- Sn-substituted Si3Ge (P-4m2, 4.17% of the Si sublattice, dopant concentration 1.5×10²¹ cm⁻³), ordered alloy, periodic array of neutral dopants, site beside 2 Si and 2 Ge, at the undoped r2SCAN lattice, a competing form, moved to the site beside 4 Si, site symmetry -42m: DFT (r2SCAN) (remark: not checked against measurements) energy relative to the preferred form with site symmetry mm2 0.09 eV, average bond length around Sn 2.531 Å, displacement of the Sn atom from its ideal lattice site 0.00 Å